| Compound | Space group | System | Functional | Remark | Result |
|---|---|---|---|---|---|
| gaseous CS | - | name: carbon monosulfide | PBE0-D3(BJ)//ωB97X-D3(BJ) | not checked against measurements | electron affinity (adiabatic) 0.29 eV; vertical photodetachment energy of the anion 0.45 eV |
| amorphous indium gallium oxide with an atomic In:Ga ratio of 1:1 | - | O atom (bonded to 2 In and 1 Ga; 2.73 Å from the defect) at an O vacancy (charge 0; the missing O was bonded to 2 In and 1 Ga; nearest metals In at 1.6 Å, In at 1.8 Å, Ga at 2.2 Å, Ga at 3.6 Å and Ga at 3.7 Å) | LAK on r2SCAN geometries | such values missed their lab check; a learned potential made the glass | ¹⁷O NMR quadrupolar coupling parameter C_Q 5.28 MHz |
| amorphous InGaZnO₄ with an OH coverage of 6.9 nm⁻² | - | etch step *Ga + *OH + HF(g) → *Ga-F + H2O(g) (HF turning OH into H2O, with its F going to Ga), lateral cell area of 1.16 nm² | r2SCAN+rVV10 | one patch of a glass that a learned potential made; the surface is metastable, as it has a lower form | ZPVE correction to the activation barrier from the adsorbed state 0.05 eV; ΔZPE of the transition state relative to the separated reactants 0.10 eV; ZPE correction to the adsorption energy before reaction 0.05 eV; ΔZPE of reaction (separated reactants → separated products) 0.00 eV |
| gaseous SiCl2Br⁻ | - | singlet, anion of: bromodichlorosilyl radical | ωB97X-D3(BJ) | - | net Hirshfeld charge on the Si atom -0.04 e; Hirshfeld net atomic charge on each chlorine -0.31 e; net Hirshfeld charge on the Br atom -0.34 e |
| Sc-substituted wurtzite GaN (4.17% cation-site substitution) | - | cell and ions relaxed to zero stress, single Ga₄₆Sc₂N₄₈ SQS cell | hybrid DFT (HSE06) | - | a lattice parameter 3.198 angstrom; unit-cell parameter c 5.187 angstrom |
| single gas-phase pair of neutral Ti and Re atoms | - | lowest-lying state found, unrestricted orbitals | scalar-relativistic r2SCAN | - | 2M_S at R = 0.7 Å 1; 2M_S at R = 0.8 Å 1; 2M_S at R = 0.9 Å 1; 2M_S at R = 1 Å 1; 2M_S at R = 1.1 Å 1; 2M_S at R = 1.2 Å 1 |
| Ca-substituted BaTiO₃ perovskite (1 Ca replacing Ti, 1 O vacancy, 8-f.u. cell) | - | lowest-energy config. found, stress = 0, SG Pm, pseudocubic a ≤ b ≤ c, single domain, 0 K, const. strain | DFT-LDA | the same calculation in r2SCAN+rVV10 missed its lab check; a lower form of the perovskite cell exists; functionals give different space groups; the cell is polar, so this may be a frozen ferroelectric's response | dielectric constant along a between fields of ±1 MV/cm 122; field-induced polarization along a at 1 MV/cm 10.75 μC/cm²; W_st (1 MV/cm, E ∥ a) 3.94 J/cm³ |
| step NH* + O* → OH* + N* on the (10-11) facet of Ru | - | - | harmonic transition-state theory on rev-vdW-DF2 | this method missed its lab check on barriers | base-10 logarithm of the per-site forward rate constant in s⁻¹ at 200 °C and unit coverages -1.0; base-10 logarithm of the per-site forward rate constant in s⁻¹ at 300 °C and unit coverages 1.4; base-10 logarithm of the per-site forward rate constant in s⁻¹ at 400 °C and unit coverages 3.1; log10 of the reverse rate coefficient in s⁻¹ per surface site at 300 °C, for unit coverages of the reacting species 5.6 |
| amorphous TiO₂ with 4.1 OH/nm² | - | bis(cyclopentadienyl)dihydridomolybdenum adsorbed, lateral cell area: 1.46 nm² | transition-state theory on HSE06-D3(BJ)//r2SCAN+rVV10 | not checked against measurements; one patch of a glass that a learned potential made | E_a(molecular desorption, 250 °C) in the Arrhenius rate law 1.47 eV; log10 of the rate coefficient for molecular desorption in s⁻¹ at 150 °C -0.3; log10 of the rate coefficient for molecular desorption in s⁻¹ at 250 °C 3.1; log10 of the rate coefficient for molecular desorption in s⁻¹ at 350 °C 5.4; log10 of the rate coefficient for molecular desorption in s⁻¹ at 450 °C 7.0 |
| zinc-blende gallium antimonide | F-43m | interstitial Al atom | HSE06 + a hydrogenic model with r2SCAN's band mass | an unsure finite-size correction; a lower state may be missing; spin-orbit coupling matters here, and is left out; this method missed its lab check | trap level E_t − E_v (+/0) 0.88 eV; trap depth E_c − E_t (+/0) 0.00 eV |
| C₂H₅* → C₂H₄* + H* on Pt(111) | - | - | harmonic transition-state theory on rev-vdW-DF2 | this method missed its lab check on barriers | log10 of the forward rate coefficient in s⁻¹ at 200 °C 7.0; log10 of the forward rate coefficient in s⁻¹ at 300 °C 7.9; log10 of the forward rate coefficient in s⁻¹ at 400 °C 8.6; log10 of the reverse rate coefficient in s⁻¹ per surface site at 300 °C, for unit coverages of the reacting species 5.1 |
| B/P co-doped amorphous silica (3 B and 2 P per 14 Si, Si₂₈B₆P₄O₇₅ supercell) | - | reaction Si-O + H2O → Si-OH + H-O of one molecule with one Si-O bond, at one 1.66 Å bond in a linkage with Si–O–P angle 123°, chosen for a low saddle-point energy, nearest neighbours 4 O for the attacked Si and 1 P plus 1 Si for the leaving O | r2SCAN+rVV10 | this method missed its lab check on reaction energies; the glass is a bond-switching model; other bonds change too; the molecule splits at another bond first | ΔE_r with respect to the isolated gas molecule and the empty glass host (exothermic if < 0) -0.44 eV |
| B₄C (boron carbide) | Cm | interstitial Ti atom | r2SCAN with HSE06 band edges | a lower state may be missing; a charge may not be stable | most positive stable charge state 4 e |
| germanium-doped Hf₀.₅Zr₀.₅O₂, monoclinic P21/c polymorph, 6.25% cation-site doping | - | film constrained in plane to the (001) net of the polar phase, biaxially strained by -2%, own lowest-energy orientation, alloy modeled by one Hf₁₅Zr₁₅Ge₂O₆₄ SQS | DFT (r2SCAN) | not checked against measurements | ΔE relative to the polar Pca2_1 film -44.6 meV per formula unit |
| vacancy-compensated Sr-doped ZrO₂ (monoclinic, P21/c) with 3.12% Sr on cation sites and 1.56% vacancies on O sites | - | cell and ions relaxed to zero stress, single Zr₃₁SrO₆₃ SQS cell | HSE06 on r2SCAN+rVV10 geometries | not checked against measurements | calculated bandgap energy (counting any defect levels) 5.2 eV |
| loss of a C atom from CH₂C* to the Al/Ni-terminated NiAl(110) surface, leaving CH₂* + C* | - | - | harmonic transition-state theory on RPBE//rev-vdW-DF2 | - | log10 of the forward rate coefficient in s⁻¹ at 200 °C -5.5; log10 of the forward rate coefficient in s⁻¹ at 300 °C -2.3; log10 of the forward rate coefficient in s⁻¹ at 400 °C 0.0; log10 of the reverse rate coefficient in s⁻¹ per surface site at 300 °C, for unit coverages of the reacting species 6.2 |